First-principles data

MgHg3S2O2 (P3m1) by MACE-MPA-0 (machine-learned potential) => G_VRH 13.78 GPa, E_VRH 38.23 GPa, elastic stiffness c11 66.65 GPa, elastic stiffness c12 35.92 GPa, elastic stiffness c13 55.74 GPa, elastic stiffness c33 131.4 GPa
Si3GeS4Se4 (P1) by PET-OMAD-S+D3(BJ) (machine-learned potential) => G_VRH 18.18 GPa, E_VRH 44.47 GPa, highest Gamma-point phonon wavenumber of the calculated cell 524.4 cm⁻¹, ΔE_mix vs. Pc GeSSe and Pc SiSSe 5.699 meV/atom, VRH Poisson's ratio 0.223, v_L (polycrystal) 3.681 km s⁻¹
LuY2Ni3Sb3 (P3m1) by PET-OMat-S+D3(BJ) (machine-learned potential) => G_VRH 70.12 GPa, E_VRH 172.5 GPa, elastic stiffness c11 198.1 GPa, elastic stiffness c12 57.80 GPa, elastic stiffness c13 65.68 GPa, elastic stiffness c33 183.4 GPa
Li2AgIn2 (R3m) by PET-MAD-S 1.6 (machine-learned potential) => G_VRH 16.96 GPa, E_VRH 45.35 GPa, highest Gamma-point phonon wavenumber of the calculated cell 310.6 cm⁻¹, VRH Poisson's ratio 0.337, v_L (polycrystal) 3.346 km s⁻¹, speed of sound (shear waves, polycrystal) 1.657 km s⁻¹
TaNbCN (Pm) by PET-MAD-S 1.6 (machine-learned potential) => G_VRH 161.0 GPa, E_VRH 400.1 GPa, VRH Poisson's ratio 0.242
NbMoN2 (P63/mmc) by MACE-MPA-0 (machine-learned potential) => G_VRH 183.2 GPa, E_VRH 476.0 GPa, elastic stiffness c11 609.8 GPa, elastic stiffness c12 252.9 GPa, elastic stiffness c13 258.4 GPa, elastic stiffness c33 832.0 GPa
ZrTi3Pd4Sn4 (P-43m) by MACE-MPA-0 (machine-learned potential) => G_VRH 38.79 GPa, E_VRH 103.9 GPa, highest Gamma-point phonon wavenumber of the calculated cell 214.8 cm⁻¹, ΔE_mix vs. F-43m TiPdSn and F-43m ZrPdSn 1.562 meV/atom, VRH Poisson's ratio 0.340, v_L (polycrystal) 4.554 km s⁻¹
Li2NbBiO6 (R-3) by MACE-MPA-0+D3(BJ) (machine-learned potential) => G_VRH 69.18 GPa, E_VRH 175.6 GPa, elastic stiffness c11 219.3 GPa, elastic stiffness c12 69.95 GPa, elastic stiffness c13 91.09 GPa, elastic stiffness c33 196.7 GPa
Cu2In2SSe3 (C2) by LDA => G_VRH 24.00 GPa, E_VRH 64.85 GPa
PdPtCu6 (Fm-3m) by EAM (force field) => G_VRH 43.84 GPa, E_VRH 118.2 GPa, highest Gamma-point phonon wavenumber of the calculated cell 278.8 cm⁻¹, ΔE_mix vs. Pm-3m PtCu3 and Pm-3m PdCu3 18.42 meV/atom
Mg3ZnCd2Te6 (P31m) by PET-OMat-S (machine-learned potential) => G_VRH 13.63 GPa, E_VRH 36.24 GPa, highest Gamma-point phonon wavenumber of the calculated cell 243.4 cm⁻¹, ΔE_mix vs. P3m1 MgZnTe2 and P3m1 MgCdTe2 -3.096 meV/atom, VRH Poisson's ratio 0.329, v_L (polycrystal) 3.426 km s⁻¹
Hf3SnSe2S6 (C2/m) by PBE+D3(BJ) => G_VRH 22.63 GPa, E_VRH 56.31 GPa, highest Gamma-point phonon wavenumber of the calculated cell 323.9 cm⁻¹, ΔE_mix vs. P-3m1 Sn2SeS3 and P-3m1 Hf2SeS3 41.97 meV/atom, VRH Poisson's ratio 0.244
BiSi2NbO8 (I-4m2) by MACE-MPA-0 (machine-learned potential) => G_VRH 61.70 GPa, E_VRH 165.7 GPa, elastic stiffness c11 273.0 GPa, elastic stiffness c12 74.27 GPa, elastic stiffness c13 134.5 GPa, elastic stiffness c33 413.2 GPa
BaCu2B2O6 (I4/mcm) by MACE-MPA-0 (machine-learned potential) (remark: not the ground state) => G_VRH 22.25 GPa, E_VRH 58.89 GPa, elastic stiffness c11 192.6 GPa, elastic stiffness c12 87.29 GPa, elastic stiffness c13 17.49 GPa, elastic stiffness c33 40.43 GPa
HfZr3Sn4S16 (P2/m) by PET-MAD-S 1.6+D3(BJ) (machine-learned potential) => G_VRH 27.32 GPa, E_VRH 68.06 GPa, highest Gamma-point phonon wavenumber of the calculated cell 340.8 cm⁻¹, ΔE_mix vs. Imma ZrSnS4 and Imma HfSnS4 -0.575 meV/atom, VRH Poisson's ratio 0.246, v_L (polycrystal) 4.346 km s⁻¹
Bi8O8TeSe3 (C2/m) by PBEsol => G_VRH 36.38 GPa, E_VRH 95.53 GPa, highest Gamma-point phonon wavenumber of the calculated cell 462.5 cm⁻¹, ΔE_mix vs. I4/mmm Bi2O2Se and I4/mmm Bi2O2Te 5.688 meV/atom, VRH Poisson's ratio 0.313, v_L (polycrystal) 3.724 km s⁻¹